Calculated properties

formula  space group  system  functional  remark  result
the reaction AlH3(N(CH3)3)* → AlH2(N(CH3)3)* + H* on Al-terminated Al3Ta(110) precovered with 8.6 CH3O per nm²  -  1.4 nm² cell  optB88-vdW//rev-vdW-DF2  the same calculation in rev-vdW-DF2 missed its lab check on clean surfaces' barriers; the layer has a lower arrangement that the search missed; the surface itself rearranges; the layer rearranges into a higher form than its reference, and a lower one may exist; only an estimate, as no saddle converged; it binds differently on the clean surface; the clean surface's value is doubtful  change in apparent activation energy relative to the clean surface, both measured from the gas phase 1.32 eV
monoclinic ZrO2  -  niobium–oxygen complex (Nb_Zr–O_i), charge 0, spin 1/2, about C1 symmetry, nucleus: O with 2 O at 2.03 to 2.31 Å and 3 Zr at 2.12 to 2.36 Å, part of the defect and with the most spin  HSE06  this charge is never the stable one  ¹⁷O isotropic hyperfine coupling constant -59.1 MHz; electron–nuclear dipolar coupling constant T for ¹⁷O (A∥ = A_iso + 2T) -94.9 MHz; quadrupolar coupling constant χ of oxygen-17 -8.34 MHz; ηQ 0.25; Voronoi spin population of the atom 0.586 electrons; s contribution to the site's PAW-sphere spin magnetisation 0.011 electrons
an N dangling bond (backed by two Ga and one Al) with Se in place of the N near the interface of SiO2 on the polar faces of Al0.25Ga0.75N  -  1.1 Å into the Al0.25Ga0.75N from interface 2, the N face, (000-1), of Al0.25Ga0.75N against SiO2  HSE06  one site in one model; not checked against measurements  passivation reaction energy (negative if exothermic) exchanging atoms with trigonal Se and N2 molecules (Fermi level at mid-gap of Al0.25Ga0.75N) -0.74 eV
Ge4SeS3  P-1, triclinic  nickel-for-germanium substitution (Ni_Ge), ordered alloy, Wyckoff position 2i, coordinated by 3 S at an average distance of 2.44 Å  r²SCAN+rVV10 with HSE06 band edges  less sure for a partly filled d or f shell; this method missed its lab check  (−1/0) defect level above the top of the valence band 0.57 eV; (−1/0) defect level below the bottom of the conduction band 1.05 eV; (−2/−1) defect level above the top of the valence band 1.25 eV; (−2/−1) defect level below the bottom of the conduction band 0.37 eV
Al3Li  Pm-3m, cubic  chlorine interstitial (Cl_i)  PBEsol + defect scattering theory  not checked against measurements; less reliable, as a host atom has left its site  dρ_0/dc (c → 0) 13.0 μΩ cm per at.%
4H-SiC  P63mc  Re on Si's site, 4H polytype, charge +1, spin 1, on the quasi-cubic site of Si, about C3v symmetry, nucleus: Si with 4 C at 1.87 to 1.91 Å, 3.09 Å from the atom with the most spin, mean of 3 alike  HSE06  the isotropic part lacks core polarization  isotropic ²⁹Si hyperfine parameter A_iso -27.7 MHz; ²⁹Si anisotropic HFCC A_aniso (A∥ = A_iso + 2A_aniso) -2.28 MHz
the reaction N(CH3)2* → CH3NCH2* + H* on Si-terminated Mo5Si3(110)  -  -  harmonic transition-state theory on optB88-vdW//rev-vdW-DF2  the same calculation in rev-vdW-DF2 missed its lab check on barriers  log10(kf/s⁻¹) at 200 °C -2.3; log10(kf/s⁻¹) at 300 °C 0.4; log10(kf/s⁻¹) at 400 °C 2.3; log10(k_rev/s⁻¹) at 300 °C, per site at unit coverages -2.0
H2S/zb-ZnS(110) (one molecule per top-layer Zn, 1/3 dissociated into SH and H)  -  band of the rock of SH2 bonded to Zn (mixed with the wag of SH2 bonded to Zn; the higher in wavenumber of 2 such; one mode per cell) at the reacting site after the step S-H* + MoO2Cl2 → S-MoO2Cl* + HCl, 1.2 nm² surface cell  r²SCAN+rVV10  the product may have lower forms  ν̃_harm 644 cm-1; harmonic frequency with H replaced by D 460 cm-1
SiHCl3* → SiHCl2* + Cl* on Si-terminated C54-TiSi2(111) with preadsorbed CH3CH(CH3)O at 4.4 nm⁻²  -  supercell area of 1.36 nm²  rev-vdW-DF2  the layer has a lower arrangement that the search missed; the surface itself rearranges; counts from the reactant's rearranged layer; the search may have missed a lower arrangement of the layer; the barrier may be too low, as DFT didn't follow the whole path; a lower path may have been missed  Cl–Si distance in the transition state, breaking bond 2.62 Å; ν_imag of the transition state (magnitude, slab frozen) 138 cm-1; net atomic Bader charges summed over the adsorbate in the transition state -0.64 e; ΔZPE‡ (forward) -0.07 eV
Si(100)-(2×1), with one Cl on each dimer atom  -  etch step (*O)(*Si)(*SiCl)SiCl + Cl(g) → (*Si)(*SiCl)SiCl2 + *O• (Cl• breaking the Si-O back bond, from the Si side; O inserted in one of its back bonds), 1.18 nm² cell  rev-vdW-DF2//r²SCAN+rVV10  not checked against measurements; other bonds change too; without the halogen atom's spin-orbit coupling  reaction energy ΔEr (product relative to isolated reactants) -1.18 eV
cubic Y2O3  Ia-3, cubic  zirconium-for-yttrium substitution (Zr_Y), Y site with 6 O ligands, mean bond length 2.28 Å, net spin moment 1 μB when the charge is 0 and 0 μB when it is -1, metastable geometry at charge 0  DD-r²SCAN  -  mass-weighted atomic displacement between the relaxed 0 and -1 charge states 3.13 amu^½ Å; largest atomic displacement between the 0 and -1 charge states 0.30 Å
Cl-precovered Mo(321) (7.2 Cl per nm²) with adsorbed MoCl5  -  supercell area of 1.11 nm²  rev-vdW-DF2  this method missed its lab check on clean surfaces; the layer rearranges into a higher form than its reference, and a lower one may exist  adsorption energy, with more negative values meaning stronger binding -2.94 eV
amorphous indium-zinc oxide (2:1 In:Zn)  -  Zn atom (bonded to 4 O at 1.91 to 2.03 Å), defect-free, melt-quenched sample 6  r2SCAN  such values missed their lab check; a learned potential made the glass; the sign means little, as η is near 1  QCC C_Q for Zn-67 -17.1 MHz; asymmetry parameter η of the electric field gradient tensor 0.99
Cl_O in amorphous Ga-Zn oxide (Ga:Zn = 5:1)  -  charge -1, as a chloride ion, with two electrons trapped near it, with Cl bonded to Ga at 2.38 Å, Ga at 2.62 Å, Ga at 2.68 Å  r2SCAN  a learned potential made the glass; the ion has left its site, so it's more like an interstitial near a neutral vacancy  highest harmonic vibrational frequency of the defect atoms (host fixed) 289 cm-1; Bader charge on that Cl atom -0.70 e
amorphous indium-gallium oxide (1:5 In:Ga)  -  Ga atom (neighbours O at 1.83, 1.86, 1.91 and 1.93 Å; nearest metal Ga at 2.72 Å; 2.26 Å from the defect) at an O vacancy (charge +2; the missing O was bonded to 3 Ga; nearest metals Ga at 1.8 Å, Ga at 2.3 Å, Ga at 2.4 Å, Ga at 2.5 Å and In at 3.5 Å)  r2SCAN  such values missed their lab check; a learned potential made the glass  gallium-71 quadrupolar coupling C_Q 32.7 MHz; asymmetry parameter η of the electric field gradient tensor 0.39
InP  -  phosphorus–sulfur complex (P_In–S_P), C3v-symmetric defect, net charge +1  r2SCAN  further local modes may be missing  mean P–P distance (defect P to 3 neighbours, 64-site cell, 1 k-point) 2.270 Å; mean bond length d_S–In from the defect S to its 3 nearest In atoms (64-atom host supercell, 1×1×1 k-mesh) 2.519 Å; total spin magnetic moment 0 Bohr magnetons
bare a-Al2O3  -  C atom (in C5H7O2; bonded to H and 2 C) of reacted acetylacetone (enol) (split into C5H7O2 (on Al) and H (on O)), at a coverage of 0.90/nm²  r²SCAN+rVV10  one small patch, and a learned potential made the glass; other products may be lower  r(C-H) 1.08 Å; smallest bond length d(C–C) 1.39 Å; d_max(C–C) 1.40 Å; z coordinate relative to the highest non-hydrogen atom of the slab without adsorbate 2.3 Å
Ruddlesden-Popper Ba4Ti3O10  -  stress-free, space group Fmm2, the ideal Ruddlesden-Popper cell's axes a ≤ b  PBEsol on r²SCAN+rVV10 geometries  this method missed its lab check  electronic dielectric constant along a 5.58; bb component of the electronic dielectric tensor 5.58; cc component of the high-frequency dielectric tensor ε∞ 5.63
free-standing (-111) slab of monoclinic (P21/c) ZrO2 with 6 cation layers  -  2 H2O on each face, 1 Sr_Zr + 1 V_O per 44 Å² cell, dopants in the subsurface cation layer  PBEsol on r²SCAN+rVV10 geometries  not checked against measurements  E_sol vs. SrO (rock salt, consumed) and ZrO2 (monoclinic, released) 1.122 eV per Sr
Ga3AlP4  P-43m, cubic  iron interstitial (Fe_i), chemically ordered alloy  r²SCAN with HSE06 band edges  a lower state may be missing  maximum stable charge state 2 e; minimum stable charge q_min 0.00 e
GaAs  -  magnesium–oxygen complex (Mg_Ga–O_As), charge state -2, Cs symmetry  PBEsol at r²SCAN's lattice  -  mean bond length d_O–Ga from the defect O to its 2 nearest Ga atoms (64-atom host supercell, 1×1×1 k-mesh) 1.924 Å; length of the Mg–O bond at the defect center in a supercell of 64 lattice sites with single-k-point sampling 2.009 Å
beta-Ga2O3  C2/m, monoclinic  beryllium–calcium complex (Be_Ga–Ca_Ga), lowest-energy structure taken separately for each charge  DD-r²SCAN  the pair may not be bound; not checked against measurements  lowest of the three principal elastic dipole components, charge -2, Fermi level pinned to the VBM (positive = lattice dilation) 3.7 eV; median eigenvalue of Pij for q = -2 and EF = Ev (positive = lattice expansion) 8.1 eV; maximum eigenvalue of the elastic dipole tensor Pij for q = -2 and EF = E_VBM (positive = expansive) 9.6 eV
Sb2Te3  -  recoiling Sb atom, tetradymite structure, bonded to 6 Te, 140-atom cell at 0 K, at r2SCAN+rVV10's lattice, kicked about 3° off the line of one of its bonds, away from that neighbour, 3° from pointing at a bonded neighbour, 127° from the c axis, on a line that passes 0.2 Å from the Te atom 3.2 Å ahead, one trajectory after a recoil of 22.6 eV  r2SCAN  not checked against measurements  excess potential energy ΔE_pot over the pristine lattice at the trajectory's highest-energy snapshot 12.92 eV
aqueous reaction of the H2PO4⁻ ion with B(OH)F-OSi(OH)3 (a model cluster for borosilicate glass) that breaks the B–O bond  -  3 extra explicit H2O, [etchant] = 1 M, associative alternative to the lowest pathway found  PBE0-D3(BJ)/SMD//B3LYP-D4  this method missed its lab check; rough, as a constrained structure stands in for a saddle  ΔG‡(25 °C, largest rise from reactants or any earlier minimum) 43.4 kJ mol⁻¹
the reaction RhH(CO)4* → RhH(CO)3* + CO* on Rh(111) precovered with 7.9 CO per nm²  -  1.01 nm² cell  rev-vdW-DF2  this method missed its lab check on clean surfaces' barriers; a bond is so stretched that an adsorbate may be little more than its pieces; a ligand is bound by another atom than usual; a pose with a barely broken bond is lower; an adsorbed state may be short-lived; the saddle has no imaginary mode on a rigid slab  activation energy from the adsorbed reactant 0.06 eV
H_i in a-Al-Sn-Zn-O (Al:Sn:Zn = 1:2:4)  -  -  HSE06  a learned potential made the glass; not checked against measurements; leaves out levels buried in the valence band; some of its traps are shallow in r2SCAN, and may ionise in a larger cell  site-to-site standard deviation of the filled KS defect state, q = -1, hydroxyl plus two trapped electrons 0.51 eV
Fe  Im-3m, cubic  cleavage through a sheet of Si on Fe sites in the (100) plane, 1 Si per 4 primitive in-plane unit cells (planar density 3.22 × 10¹⁴ cm⁻²), electrically neutral cell, fracture plane between layers initially 1.39 Å apart  r²SCAN on rescaled PBEsol geometries  not checked against measurements  change in unrelaxed cleavage energy per Si atom with respect to the pristine crystal -0.08 eV; maximum traction under rigid separation (estimated at the PBEsol peak-traction opening) 31.4 GPa; estimated change in peak cohesive stress (σ_max − σ_max,pure)/σ_max,pure at the PBEsol peak-traction opening -2.5 %
one Bi adatom on unsupported graphene with a four-atom hole (a C and its three first neighbours) whose 6 dangling bonds are each passivated by one H  -  at the site of strongest binding  r²SCAN+rVV10  -  absolute out-of-plane displacement from the sheet mid-plane 2.71 Å; Bader effective charge of Bi, positive for electron loss 0.32 e; m_Hirshfeld(Bi) 1.94 Bohr magnetons
fluorinated (001)-oriented m-HfO2 slab with 7.6 bridge-bonded F atoms per nm²  -  surface O atom (bonded to 2 Hf, and to Zn of the adsorbate; 0.3 Å below the adsorbate-free surface's top heavy atom) beside intact adsorbed ZnEt2, at a coverage of 0.95/nm²  r²SCAN on r²SCAN+rVV10 geometries  one of several forms of this termination; the surface is metastable, as it has a lower form  Q_Bader of O (ground state) -1.23 e; O Bader charge (core-hole state, incl. hole charge) -0.76 e
H_i near the Si3N4/GaN(1-100) interface  -  5.8 Å into the GaN from interface 2, bonded to 1 Ga + 1 N at charge +1, bonded to 3 Ga at charge -1, Fermi level at the VBM of GaN, against H2 molecules  HSE06  one site in one model; the H stays a proton, with its electrons on the stack's own atoms; not checked against measurements  E^f (q = 0) 2.91 eV
InGaZnO4 (R3m) doped with hydrogen to 4.9×10²⁰ atoms/cm³ (1% of the oxygen sites)  -  Ga and Zn in different layers, q = 0 dopant with periodic images, nearest neighbors 1 Ga and 3 Zn, r2SCAN lattice of the undoped host, no SOC  LAK on r²SCAN geometries  the same calculation in HSE06 missed its lab check  electron optical mass parallel to c for the rigid-band host at equal carrier concentration 0.361 m₀; optical effective mass for E ⊥ c (pure host, rigid bands, equal electron count) 0.358 m₀
reaction Zr(CH3O)(MeCp)* → Zr(CH3O)* + (MeCp)* on Si-terminated ZrSi2(021) (axes c < a < b)  -  -  rev-vdW-DF2  this method puts whole depositions too far uphill  reaction energy relative to isolated adsorbed species, without coadsorbate interactions 1.09 eV